Computed values

Calculations on Br substituting for O in TiO2 (space group P6222) (16.7% Br) with hybrid DFT (HSE06) yield a computed width of the largest electronic gap close to E_F of 3.377 eV, a computed gap between the highest occupied and lowest unoccupied levels of 0.978 eV, a total spin magnetic moment of the cell of 1 Bohr magnetons and a maximum local spin moment of 0.333 Bohr magnetons. Measurements on undoped TiO2 (phase not stated) find a band gap of 3.2 eV.
Calculations on Ca5Si3 (space group Fmmm, #69) with DFT-PBEsol (remark: doubtful) yield a density of states within about 0.4 eV of the Fermi energy of 0.425 states/eV per atom.
With DFT-PBE, we obtain for B2 YRh(110) surface (space group Pm-3m, #221) (12.0 Å film) (remark: doubtful: it includes the strain energy of another functional's geometry) a surface energy γ of 1.23 J/m².
With DFT-PBEsol, we obtain for rh-indium oxide(0001) surface (9.7 Å film) a computed minimum vertical band gap of 1.415 eV. Measurements on bulk In2O3 (cubic, Ia-3) find a band gap of 2.8 eV.
Calculations on ordered Si0.5Ge0.5(10-10) surface (space group P6_3mc, #186) (6.8 Å film, hydrogen-capped) with HSE06@PBE yield an E_vac − E_VBM of 4.89 eV.
Calculations on Na2SbNbO6 (space group Fm-3m, #225) with DFT-PBE (remark: doubtful) yield a hole effective mass (harmonic mean over directions) of 1.516 m_0.
With rVV10, we obtain for a sheet of Hg2GeO4 (space group Fddd) (2 layers) an E_vac − E_VBM of 6.87 eV.
Calculations on Sr substituting for Ba (7-fold site) in Ba3AlAs3 (space group Cmce) (1 in 12) with PET-OMAD-S+D3(BJ) (machine-learned potential) yield a substitution energy of 0.03 eV.
With DFT-PBE, we obtain for the (10-10) surface of MgZnO2 (space group R-3m) (3.5 Å film) a computed bandgap energy of 1.39 eV. In the lab, Mg0.5Zn0.5O (alloy) shows a band gap of 4.5 eV (film).
With HSE03, we obtain for a 2D slab of ZrSn2Se5S an electron affinity χ of 5.51 eV.
With DFT (r2SCAN), we obtain for the (001) surface of Li4RhH4 (space group I4/m) (6.1 Å film) a density of states within about 0.2 eV of the Fermi energy of 0.127 states/eV per atom.
Calculations on a (10-10) slab of zirconium nitride (about 11 Å thick, with P for the outermost N) with DFT-PBEsol yield a nearest-neighbor distance averaged over all atoms of 2.315 Å, a thickness excluding van der Waals radii of 11.17 Å and a minimum distance d_min from a substitution site to any atom in the rest of the slab of 2.595 Å.
With DFT-PBEsol, we obtain for lithium aluminum disulfide(11-20) surface (space group P3m1, #156) (11.3 Å film) an E_vac − E_VBM of 6.06 eV.
Calculations on a 2D slab of ordered W0.5Mo0.5O3 (space group Pmc2_1, #26) (2 layers) with r2SCAN+rVV10 (remark: doubtful) yield an E_vac − E_VBM of 9.13 eV.
Calculations on ReNi2In (space group Fm-3m, #225) with DFT-PBE yield a mean atomic volume of 14.1 Å^3/atom.
With DFT-PBE, we obtain for CdSnHg2TeS3 (space group I4/mmm) (remark: doubtful: the cell and its end members may not have kept one structure) an E_mix (ref. CdSnHg2Te4 and CdSnHg2S4, both P4/mmm) of 21.51 meV/atom.
Calculations on a 2D slab of ordered FeS0.5Se0.5 with DFT (LDA) (remark: doubtful) yield an electron work function of 4.81 eV.
Calculations on the (110) surface of Ca3CdO4 (space group P4/mmm) (9.5 Å film) with DFT-PBEsol yield an E_vac − E_VBM of 4.19 eV.
With PBE+D3(BJ), we obtain for ordered In0.6Ga0.4P0.4As0.6(11-20) surface (space group R3m, #160) (8.4 Å film) (remark: doubtful: it includes the strain energy of another functional's geometry) a surface energy γ of 0.70 J/m².
With DFT (r2SCAN), we obtain for ordered TiGe0.5Si1.5 (space group C2, #5) a mean atomic volume of 14.4 Å^3/atom.
Calculations on ordered In0.5Ga0.5As(11-20) surface (space group P3m1, #156) (10.5 Å film) with DFT-PBE yield a computed bandgap energy of 0.82 eV. In experiments on In0.5Ga0.5As (alloy), the band gap is 0.8 eV (polycrystal, 100 K, direct, n = 5e16 to 2.5e18 cm-3, photoconductivity).
Calculations on ZrSn3S8 (space group C2/m, #12) with r2SCAN+D3(BJ) yield an electron effective mass m* of 0.51 m_0.
Calculations on Co2NiSi6(101) surface (space group I4/mmm, #139) (14.8 Å film) with DFT-PBEsol (remark: doubtful: it includes the strain energy of another functional's geometry) yield a surface energy γ of 1.94 J/m².
With DFT (LDA), we obtain for a 2D slab of ZnPbO2 (remark: doubtful) an E_vac − E_VBM of 4.21 eV.